Calculated properties

| formula | case | method | remark | log10(k/s⁻¹) at 400 °C | log10(k/s⁻¹) at 600 °C | log10(k/s⁻¹) at 800 °C | log10(k/s⁻¹) at 1000 °C |
|---|---|---|---|---|---|---|---|
| clean Si(001)-(2×1) apart from the reaction site | reaction SiH3* → SiH2* + H* (decomposition of an adsorbed fragment; the group's H moves to a surface Si atom that is three or more bonds from its site, and its Si atom bonds to a surface Si atom that is two bonds from its site) at the two atoms of one dimer (Ge-SiH3 and Ge-H), 2.36 nm² cell | transition-state theory on RPBE//r2SCAN+rVV10 | r2SCAN+rVV10 missed its lab check on barriers; a bare dimer is flat rather than buckled in some state; a lower path may exist; a spin crossing wasn't calculated | 5.1 | 6.8 | 7.9 | 8.6 |